Simulation summary

Within HSE06, Na2InAlSe4 (space group I-4) (at the lattice parameters of Ag2InAlSe4) is found to have a calculated band gap of 3.3 eV.

Within PET-OMAD-S (machine-learned potential), Hf2ZnCu (space group P4/mmm) is found to have a volume of 17 Å³ per atom.

Within TM, MgPbC4N4S4 (space group I-4) (on the lattice of MgHgC4N4S4) (remark: doubtful: it relaxed to a cell whose proportions differ from the given one's by over 8%) is found to have a calculated smallest direct gap of 2.486 eV.

Within HSE06, YAgSe2 (space group P-3m1) is found to have a formation energy of -1.4 eV per atom.